First-principles data

1. cubic RbPbI3 [Pm-3m]: r2SCAN formation energy per atom -1.2 eV per atom
2. Hg2SSe [P3m1]: MACE-MPA-0 (machine-learned potential) formation energy per atom -0.2 eV per atom